Calculated properties

Within DFT (r2SCAN), Hf₃AlN (Cmcm) is found to have a bulk modulus of 163 GPa. Experiment gives Hf3AlN (phase not stated) a bulk modulus of 149 GPa (ceramic).
Within r2SCAN+rVV10, PdBiSb (F-43m) is found to have a bulk modulus of 92 GPa.